## monoclinic BaMgSn2O6 in C2/m, no. 12
DFT-r2SCAN results
B0: 87 GPa

## pyrite-type CdSe2 in Pa-3
phonons at Γ and the response to a field (r2SCAN+rVV10) results
static dielectric constant εs (AMSET input): 15.5
effective polar phonon frequency in energy units: 18 meV

## tetragonal CsCo2As2 in I4/mmm, no. 139, double counting: fixed, bands: r2scan, kelvin: 600, wavelength: 5000
r2SCAN+DMFT at 600 K with no U on the anions and a fixed double counting results
calculated paramagnetic-state gap in the dynamical mean-field theory calculation of optical properties: 0.0 eV
5000 nm optical reflectivity within DMFT: 81 %
DMFT-calculated linear absorption coefficient for 5000 nm light: 26.4 per μm
solar-weighted absorptance of a smooth, flat surface from dynamical mean-field theory: 58 %
T_vis of a 10 nm metal film from DMFT: 51 %

## trigonal Th2CH2 in P-3m1, no. 164
r2SCAN+D4 results
net magnetization: 0.0 Bohr magnetons per atom

## hexagonal Rb2Te2 in P63/mmc, no. 194
r2SCAN+rVV10 results
G: 6 GPa
Young's modulus E: 16 GPa

## tetragonal pentavanadium trisilicide
DFT-r2SCAN results
minimum Grüneisen parameter of zone-center modes above 50 cm⁻¹: 0.66
mode Grüneisen parameter of the highest-frequency zone-center phonon: 1.83
frequency shift per unit pressure of the highest Gamma-point phonon: 4.90 cm⁻¹ per GPa
frequency of the highest optical mode at q = 0 neglecting LO–TO splitting: 554 cm⁻¹
dω/dP of the highest Raman-active mode: 3.30 cm⁻¹ per GPa
B (hydrostatic compression): 207 GPa

## monoclinic Sr5Ge2N6 in C2/c, no. 15
DFT-HSE06 results
calculated min. direct gap: 2.73 eV
theoretical density: 4.94 g/cm^3
E_compound − E_competing phases: 18 meV atom⁻¹

## TaSe3 in P21/m, (001) surface
r2SCAN+rVV10 results
surface energy σ: 0.3 J/m^2

## monoclinic Na3CaNb4O12 in Pm, no. 6
r2SCAN+rVV10 results
net magnetization: 0.0 Bohr magnetons per atom

## orthorhombic Zn7(CN2)6(OH)F in Imm2, no. 44, (100) surface
r2SCAN+rVV10 results
surface energy σ: 0.6 J/m^2

## rhombohedral Sc3BN in R-3m, no. 166
DFT-r2SCAN results
calculated bandgap: 0.0 eV

## monoclinic Lu7BiMo4O24 in C2, no. 5, (221) surface
r2SCAN+U results
surface energy σ: 0.9 J/m^2

## trigonal ZnGeTeO6 in P321, no. 150
DD-r2SCANH with spin-orbit coupling results
minimum direct energy gap less the fundamental gap with the dielectric-dependent hybrid DD-r²SCANH: 0.04 eV

## Zn3InPTe3 in R3m
DFT-r2SCAN results
theoretical density: 5.41 g/cm^3
E_compound − E_competing phases: 8 meV atom⁻¹
E_coh per atom: 2.64 eV per atom

## rhombohedral SrGa2N2 in R-3m, no. 166
DFT-r2SCAN results
theoretical density: 5.90 g/cm^3
E_compound − E_competing phases: 130 meV atom⁻¹
E_coh per atom: 3.99 eV per atom

## monoclinic silver plumbite in C2/c, no. 15
DFT-HSE06 results
calculated min. direct gap: 2.83 eV
calculated band gap including spin-orbit coupling: 2.39 eV
theoretical density: 8.22 g/cm^3
E_compound − E_competing phases: -16 meV atom⁻¹